The reaction Zr* + pyridine(g) → Zr(py)* (py = pyridine) at the added Zr atom (originally bonded to 6 F) on β-ZrF4(100) with one added ZrF4 unit (1.54 nm² cell) was studied in HSE06-D3(BJ)//r2SCAN+rVV10 (remark: not checked against measurements), where its ΔE_rxn for the ligand-uptake step equals -1.78 eV.

Within hybrid DFT (HSE06), interstitial H next to interstitial H in monoclinic HfO2 [P21/c] (net spin 0 μB at charge 0 and 1 μB at charge -1) (remark: one charge is never the lowest (negative U); one vibration describes it poorly; such values missed their lab check) is found to have a Huang–Rhys factor on the q = 0 potential energy surface, starting from the q = -1 structure of 17, an effective phonon energy at charge 0, 0/-1 configuration coordinate of 90 meV and an effective phonon energy at charge -1, 0/-1 configuration coordinate of 70 meV.

An O atom (neighbours Ga at 1.84 Å (which has 4 O), Ga at 1.88 Å (3 O), Zn at 1.99 Å (4 O); 2.9 Å from the defect) at an O vacancy (charge +1; the missing O was bonded to 2 Ga and 1 Zn; nearest metals Ga at 1.7 Å, Ga at 2.2 Å, Ga at 3.1 Å, Zn at 3.3 Å and Zn at 3.4 Å) in In-Ga-Zn oxide (amorphous, 1:1:2 metal atomic ratio) was studied in DFT (r2SCAN) (remark: a learned potential made the glass; this form is never the stable one in HSE06), where its s-orbital spin population in the atom's PAW sphere equals 0.011 electrons and its p-projected spin density integrated over the atomic PAW sphere equals 0.056 electrons.

The initial uptake of bis(ethylbenzene)molybdenum after the inhibitor (dimethylamino)trimethylsilane (100 Pa; a full layer wherever it stays) on clean Mo(110) vs. amorphous SiO2 with 4.1 OH/nm² (precursor at 10 Pa) was studied in transition-state theory on r2SCAN+rVV10 (no better than guessing on published processes) (remark: this method missed its lab check on sticking probabilities; first steps on ideal surfaces, not a film's selectivity; one patch of a glass that a learned potential made; the limits are for a further step that takes 1 s or no time; the slab has a lower form; this approach missed its lab check on selectivity; uptake on Mo(110) is rough; uptake on SiO2 is rough), where its lower bound on log10 of the ratio of uptake rates, Mo(110) to SiO2, at 150 °C equals 31.8, its lower bound on log10 of the ratio of uptake rates, Mo(110) to SiO2, at 250 °C equals 25.6, its upper bound on log10 of the uptake-rate ratio, Mo(110) to SiO2, at 150 °C equals 40.4 and its upper bound on log10 of the uptake-rate ratio, Mo(110) to SiO2, at 250 °C equals 35.3.

an O vacancy with added H near the interface of amorphous Al2O3 on amorphous InGaZnO4 (0.2 Å into the amorphous InGaZnO4 from interface 1) was studied in DFT (r2SCAN) (remark: one site in one model; not checked against measurements), where its energy gain on capture of a free H atom (positive if bound) without change of the charge state +1 equals 3.50 eV.

the gas-phase reaction Ge(hmds)2 + H2O → Ge(hmds)(OH) + SiMe3(NHSiMe3) (hmds: bis(trimethylsilyl)amido) was studied in r2SCAN-D4//PBE0-D3(BJ) (remark: not checked against measurements), where its ΔH_298K for the reaction equals -51.3 kJ/mol.

an isolated H⁰–Lu⁰ atom pair (lowest electronic state found, classical scattering by the repulsive part of the potential, Lu striking H at rest, by laboratory energy) was studied in scalar-relativistic r2SCAN (remark: not checked against measurements), where its nuclear stopping cross-section εn at an incident energy of 17458 eV equals 230 eV Å², its nuclear stopping cross-section εn at an incident energy of 52373 eV equals 336 eV Å², its nuclear stopping cross-section εn at an incident energy of 174578 eV equals 438 eV Å² and its nuclear stopping cross-section εn at an incident energy of 523735 eV equals 486 eV Å².

[WF5(OH)] in water (octahedral, singlet) was studied in B3LYP-D4/C-PCM with no outer waters, where its shortest bonded W–F distance equals 1.871 angstrom, its W–F bond length (max) equals 1.891 angstrom and its W–O(hydroxide) bond distance equals 1.790 angstrom.

LiTi3S6 [#164] (r2SCAN structure) was studied in hybrid DFT (HSE06) (remark: without dispersion, so weakly bound layers or chains may lie too far apart), where its average carrier speed at the Fermi level equals 4.28 ×10⁵ m/s.

Within RPBE//rev-vdW-DF2, CNH2 adsorbed on the Si-terminated NiSi2(111) surface (remark: the same calculation in rev-vdW-DF2 missed its lab check) is found to have a ΔE_form with CH4, NH3 and H2 gases as the energy reference of 3.03 eV.

The zinc-boron pair (Zn(Si)–B(Si)) in elemental silicon (charge 0, spin 1/2, about Cs symmetry) was studied in hybrid DFT (HSE06) (remark: the ground state is unsure; probably depends on the cell's size), where its total spin population on the B atoms equals 0.01 electrons, its total spin population on the Si atoms equals 0.87 electrons and its total spin population on the Zn atoms equals 0.12 electrons.

The reaction C4H11OSi* + H2O → SiMe3(OMe) + OH* at a full inhibitor layer of methoxytrimethylsilane (bound by SiMe3(OMe) → SiC4H11O* + ½ H2; 2.5 per nm²) on bare ruthenium(0001) (1.57 nm² cell) was studied in r2SCAN+rVV10 (remark: this method missed its lab check on layers' densities and losses; includes a rearrangement of the surface; some of the layer's molecules broke further as it was packed), where its activation energy from the adsorbed state equals 0.93 eV.

Within RPBE, lithium metatantalate [#161] (LiNbO3-type structure, in uniaxial strain normal to (11-20), lateral lattice held) is found to have a tensile stress (true) at 1.2% extension of 2.26 GPa, a tensile stress (true) at 3% extension of 5.17 GPa, a tensile stress (true) at 4.5% extension of 6.83 GPa, a tensile stress (true) at 6% extension of 7.42 GPa, a tensile stress (true) at 6.8% extension of 7.49 GPa and a tensile stress (true) at 7.5% extension of 7.38 GPa.

3C-SiC:In (F-43m, [In] = 1.5×10²¹ cm⁻³, 3.12% of C sites) (periodic array of neutral dopants, at the undoped r2SCAN lattice, no spin-orbit coupling) was studied in LAK on r2SCAN geometries (remark: not checked against measurements), where its calculated mean energy of the lowest minority-spin impurity band in the gap (above the valence band edge) equals 1.72 eV, its calculated bottom of the lowest minority-spin impurity band in the gap (above the valence band edge) equals 1.59 eV, its calculated top of the lowest minority-spin impurity band in the gap (above the valence band edge) equals 2.05 eV, its occupation of the lowest in-gap minority-spin impurity band equals 98 %, its share on In of the lowest minority-spin impurity band in the gap equals 31 % and its lowest minority-spin in-gap IB weight on In's neighbors equals 28 %.

Within DFT (PBEsol), a supported Ir_2 cluster on a single layer of MoSe2 (unreacted with the surface) (remark: the same calculation in r2SCAN+rVV10 missed its lab check; rests on an intact structure that is metastable against reacting with the surface; the flat form isn't level) is found to have an energy of the heaped or upright form less the flat-lying form of 0.14 eV.

An O atom (bonded to 1 In, 2 Ga and 1 Zn at 1.88 to 2.23 Å) in In-Ga-Zn oxide (amorphous, 1:2:1 metal atomic ratio) (defect-free, quenched sample 4) was studied in HSE06 on r2SCAN geometries (remark: such values missed their lab check; a learned potential made the glass), where its C_Q (e²qQ/h) of ¹⁷O equals -1.10 MHz.

An O atom (bonded to 1 In, 1 Ga and 1 Zn; 3.34 Å from the defect) (the higher in shift of 2 such) at an O vacancy holding one H (charge -1; as H on metal; the missing O was bonded to 2 In and 2 Zn; nearest metals In at 2.1 Å, Zn at 2.2 Å, Zn at 2.3 Å, In at 2.4 Å and In at 2.8 Å) in In-Ga-Zn oxide (amorphous, 4:2:3 metal atomic ratio) was studied in DFT (r2SCAN) (remark: not checked against measurements; a learned potential made the glass; it may ionize in a larger cell; metals trap two of the electrons, and in HSE06 such forms are almost never as stable as charge +1; without the cell's charged background, about 0.2 eV higher per unit of positive charge; with the core hole its sign may differ), where its initial-state ΔBE(O 1s) vs. the O mean in the defect-free film equals 0.16 eV and its O 1s BE shift (initial state only, same atom, defective minus pristine) equals 0.13 eV.

The band of the bend of CH bonded to two C (mixed with the C-C stretch of CH bonded to two C; bend of OH bonded to two Al and Hf; the 2nd highest in wavenumber of 7 such; one mode per cell) at the reacting site after the step O-H* + Hf(MeCp)2Me(OMe) → O-Hf(MeCp)2(OMe)* + CH4 on hydroxylated α-Al2O3(0001) surface with 15.3 bridging OH groups per nm² (1.4 nm² cell) was studied in rev-vdW-DF2 (remark: such values missed their lab check in r2SCAN+rVV10; the product may have lower forms), where its ν̃_harm equals 1114 cm⁻¹.

Within DFT (r2SCAN), TaN [Fm-3m] (in tension along [100], other stresses relaxed) (remark: in r2SCAN the structure is unstable, or nearly so, even before it's strained) is found to have an ε_trans (⊥ load, ⊥ [010]) at ε_axial = +12.5% of -2.2 %, an ε_trans (⊥ load, ⊥ [010]) at ε_axial = +13.8% of -2.4 % and an ε_trans (⊥ load, ⊥ [010]) at ε_axial = +15% of -2.6 %.

the oxidative attack of CH3C(O)OOH on the Si–H bond of the SiGe model cluster Si(GeH3)2(OH)-H in aqueous solution (3 further explicit waters, etchant at 1 mol/L, multistep oxidation) was studied in LC-ωPBE-D3(BJ)/SMD//B3LYP-D4 (remark: this method missed its lab check), where its free energy of the pre-reaction complex with respect to the isolated reactants at 25 °C equals 18.4 kJ/mol, its ΔG‡(TS1) relative to separated reactants (Si–O formation + 2 H transfers, 25 °C) equals 66.7 kJ/mol, its Gibbs free energy of the first intermediate (adduct) relative to the separated reactants at 25 °C equals 67.7 kJ/mol, its Gibbs energy ΔG at 25 °C of transition state 2 (2 hydrogen transfers) referenced to infinitely separated reactants equals 66.6 kJ/mol, its G_rel of intermediate 2 (adduct, 25 °C, reference: reactants at infinite separation) equals 35.7 kJ/mol and its Gibbs energy of the third transition state relative to the separated reactants (H-O forms, Si-H breaks, O-O breaks and 3 H transfers, 25 °C) equals 117.1 kJ/mol.

The reaction [C5H9O2]* + Ru(tmm)(CO)3 → [C5H9O2]Ru(tmm)(CO)2* + CO (Ru(tmm)(CO)3 = tricarbonyl(trimethylenemethane)ruthenium) at a full inhibitor layer of pivalic acid (bound by tBuCOOH + OH* → C5H9O2* + H2O; 2.8 per nm²), less one molecule per cell, on a-SiO2 slab with 4.1 surface OH per nm² (1.45 nm² cell, gas at 10 Pa) was studied in transition-state theory on optB88-vdW//r2SCAN+rVV10 (remark: not checked against measurements; one patch of a glass that a learned potential made; the slab has a lower form; with estimated vibrations), where its Arrhenius activation energy for product desorption into the gas phase at 250 °C equals 0.25 eV and its log10 of the desorption rate constant of the gaseous product in s⁻¹ at 250 °C equals 12.7.

gaseous Al(NCO)2 (name: bis(isocyanato)aluminium) was studied in binary-encounter-Bethe (BEB) theory on Hartree-Fock orbitals with an ωB97M-V threshold (remark: not checked against measurements), where its electron-impact TICS at 10 eV equals 0.186 Å², its electron-impact TICS at 12 eV equals 0.434 Å², its electron-impact TICS at 15 eV equals 1.33 Å², its electron-impact TICS at 20 eV equals 3.04 Å², its electron-impact TICS at 30 eV equals 6.33 Å² and its electron-impact TICS at 50 eV equals 9.37 Å².

The reaction NH3(g) → NH2* + H* (dissociative adsorption; NH2 goes to the Si atom and H to the C atom) at two bonded surface atoms (bare Si and bare C) on otherwise H-passivated 4H-SiC(11-20) (1.07 nm² cell) was studied in transition-state theory on HSE06-D3(BJ)//r2SCAN+rVV10 (remark: r2SCAN+rVV10 missed its lab check on barriers), where its log10 of the rate constant in s⁻¹ from the adsorbed state at 1100 °C equals 11.2, its log10 of the rate constant in s⁻¹ from the adsorbed state at 1350 °C equals 11.5 and its log10 of the rate constant in s⁻¹ from the adsorbed state at 1600 °C equals 11.7.

Within DFT (r2SCAN), an O atom (bonded to 2 In, 1 Ga and 1 Zn; 2.80 Å from the defect) at interstitial H (charge -1; as H on metal; nearest metals Zn at 1.6 Å, In at 1.9 Å, Zn at 2.9 Å, In at 3.1 Å and Ga at 3.2 Å) in a-InGaZnO4 (cooling rate 270 K/ps) (remark: such values missed their lab check; a learned potential made the glass; usually not the lowest form at this charge) is found to have a C_Q (e²qQ/h) of ¹⁷O of -2.57 MHz and an asymmetry ηQ of the quadrupole coupling tensor of 0.69.

Within r2SCAN+rVV10 on r2SCAN geometries, Cu_i in amorphous Al3O3N (mean over cells' lowest sites) (remark: not checked against measurements; a learned potential made the glass; charge or spin leaves the guest in some cells) is found to have a (1+/2+) charge transition level above the VBM of 0.68 eV.

Within hybrid DFT (HSE06), LaAuIn [#189] (r2SCAN structure) is found to have an areal ballistic conductance for transport normal to the (0001) plane of 0.385 ×10¹⁵ S/m², an areal ballistic conductance for transport normal to the (10-10) plane of 0.196 ×10¹⁵ S/m², an areal ballistic conductance for transport normal to the (11-20) plane of 0.194 ×10¹⁵ S/m² and an areal ballistic conductance for transport normal to the (10-11) plane of 0.353 ×10¹⁵ S/m².

threefold-coordinated Si atom bonded to two Si and one O, close to the HfO2/Si(001) interface (0.6 Å into the Si from interface 2, the lower (001) face of Si against HfO2, total charge 0, reaction: Si• + H2 → Si-H + H) was studied in LC-ωPBE (remark: one path at one site in one model; the released atom ends up bonded, not free; the same calculation in HSE06 missed its lab check), where its energy of the initial state with respect to the neutral dangling bond plus free H2 equals 0.23 eV, its apparent reaction barrier measured from the isolated neutral dangling bond and gaseous H2 equals 0.95 eV, its EFS relative to neutral DB + H2(g) equals 0.32 eV and its asymptotic reaction energy (separated reactants to separated products) equals 0.83 eV.

Within transition-state theory with Eckart tunneling on ωB97M-V//ωB97X-D3(BJ), the ligand-exchange pathway from HfF4 + Al(C2H5)3 to Hf(C2H5)F3 + Al(C2H5)2F in the gas phase (remark: not checked against measurements; one step's saddle wasn't found in DFT; overstated, as the saddle lies below the reactants; the pair may be trapped as a complex) is found to have a decadic logarithm of the reaction rate constant in cm³ per molecule per second at 100 °C in the high-pressure limit of -9.9, a decadic logarithm of the reaction rate constant in cm³ per molecule per second at 200 °C in the high-pressure limit of -9.9, a decadic logarithm of the reaction rate constant in cm³ per molecule per second at 300 °C in the high-pressure limit of -10.3 and a decadic logarithm of the reaction rate constant in cm³ per molecule per second at 400 °C in the high-pressure limit of -10.8.

Within ωB97X-D3(BJ), gaseous MoFCl2⁺ (triplet, cation of: dichlorofluoromolybdenum) is found to have an ω_harm (mode 1 of 6, numbered by increasing wavenumber) of 65 cm⁻¹, an ω_harm (mode 2 of 6, numbered by increasing wavenumber) of 78 cm⁻¹, an ω_harm (mode 3 of 6, numbered by increasing wavenumber) of 135 cm⁻¹, an ω_harm (mode 4 of 6, numbered by increasing wavenumber) of 481 cm⁻¹, an ω_harm (mode 5 of 6, numbered by increasing wavenumber) of 494 cm⁻¹ and an ω_harm (mode 6 of 6, numbered by increasing wavenumber) of 807 cm⁻¹.

the electron-attachment-induced cleavage of vapor-phase CH2FCHF2 into neutral CH2FCF2 and the atomic hydrogen anion (parent molecule: 1,1,2-trifluoroethane) was studied in PBE0-D3(BJ)//ωB97X-D3(BJ) (remark: not checked against measurements), where its Eth (thermochemical, 0 K) equals 3.50 eV.

Within DFT (r2SCAN), zinc blende Ga0.75Sc0.25N doped with 16.7% Al on the cation sites (stress-free, one quasi-random Ga28Sc12Al8N48 cell) is found to have a lattice constant a of 4.571 angstrom.

Within rev-vdW-DF2, CO-precovered Rh(111) (9.9 CO per nm²) with adsorbed CH3CH(CH3)OH (1.01 nm² cell) is found to have a minimum adsorbate–surface O–Rh distance of 2.26 angstrom, a longest C-C bond length in the adsorbate of 1.52 angstrom and a r(C–O) within the adsorbate of 1.49 angstrom.